| Crystal | Space group | Functional | Result | measured |
|---|---|---|---|---|
| Ba3Tl2 | I4/mmm | rev-vdW-DF2 | density 6.46 g/cm³; energy above competing phases 8 meV/atom; states at Fermi level 0.93 per eV per atom | - |
| rutile IrO2 | - | r2SCAN+rVV10 | density 11.78 g/cm³; energy above competing phases -245 meV/atom; cohesive energy 5.42 eV/atom; states at Fermi level 0.46 per eV per atom | density = 11.7 g/cm³, cohesive energy = 4.6736 eV per atom (tetragonal, 0 K) |